First-principles data

Zr3VIn2C2 (P3m1); AM05; calculated electronic band gap: 0.00 eV
orthorhombic NiFeCu<sub>2</sub>Co<sub>6</sub> (Amm2), lattice fixed to that of Co<sub>6</sub>Pd<sub>2</sub>FeNi; GAM; magnetic moment per atom: 1.40 Bohr magnetons per atom
orthorhombic Al<sub>2</sub>Ag<sub>2</sub>NiRhTi<sub>2</sub> (F222); vdW-DF3-opt2; N(E) within ~0.4 eV of E<sub>F</sub>: 0.699 states/eV per atom; energy relative to the ordered P-4m2 structure: 75.37 meV per atom
triclinic Ge<sub>6</sub>TeSe<sub>3</sub>S<sub>2</sub> (P1), (001) biaxial strain, ε = -1%; SevenNet-l3i5 (machine-learned potential); cell volume per atom: 24.2 Å3/atom
tetragonal SnCo<sub>2</sub>Fe (P4/mmm), (001) biaxial strain, ε = +1.6%; r²SCAN; N(E) within ~0.2 eV of E<sub>F</sub>: 0.218 states/eV per atom; Fermi velocity averaged over the Fermi surface: 6.990 10⁵ m/s; spin polarisation in the vicinity of the Fermi level: 34.23 %; largest on-site spin moment: 3.180 μB; strain energy per atom: 5.017 meV per atom; average in-plane stress (σ<sub>xx</sub> + σ<sub>yy</sub>)/2 (tensile > 0): 3.886 GPa
tetragonal NiPt<sub>2</sub>Co<sub>3</sub>Pd<sub>2</sub> (I-4m2); r²SCAN+rVV10 (remark: doubtful: the cells may differ in a second way, such as a distortion that only some of them made, so their differences needn't come from the stated change); N(E) within ~0.2 eV of E<sub>F</sub>: 1.013 states/eV per atom
TaReGe (P-62m); r²SCAN; cell volume per atom: 15.4 Å3/atom
hexagonal PbAlBa<sub>6</sub>Sb (P-6); PET-OMat-S (machine-learned potential); lowest zone-centre optic mode frequency (negative when imaginary): 41.47 cm-1